Computed values

Nb2OsB2(212) slab [P4/mnc, tetragonal] by PBEsol -> surface energy σ 3.1 J/m2